Calculated properties

compound & symmetry & method & optical dielectric constant calculated with r2SCAN \\
\hline
tetragonal MgHgSi2As4 & I-4 & DFT-r2SCAN & 11.44 \\